Calculated properties

PBEsol predicts that MnAlIn (Imma) (remark: not the ground state) has an energy of mixing from MnAl2 and MnIn2 in the P4/mmm structure of 66.43 meV/atom, a Poisson's ratio (Hill average) of 0.198, a longitudinal speed of sound in a polycrystal of 5.258 km/s, a transverse speed of sound in a polycrystal of 3.226 km/s and an elastic Debye temperature of 405.2 K.